a-SiO2 with a surface OH coverage of 4.1 per nm², reaction MoF6 → MoF5* + F* at a full inhibitor layer of trimethoxy(propyl)silane (bound by Si(nPr)(OMe)3 + H* → SiC5H13O2* + CH4O; 2.8 per nm²), less one molecule per cell,, surface cell area 1.45 nm², p = 10 Pa
functional: transition-state theory on rev-vdW-DF2//r2SCAN+rVV10
remark: not checked against measurements; an unconfirmed saddle; one patch of a glass that a learned potential made; the slab has a lower form; with estimated vibrations
Arrhenius E_a of the reaction from the adsorbed state at 400 °C: 0.78 eV
log10(k/s⁻¹) from the adsorbed state at 400 °C: 5.2
log10 of the one-way (forward) rate per site in s⁻¹ at 400 °C, with no reverse reaction: -3.7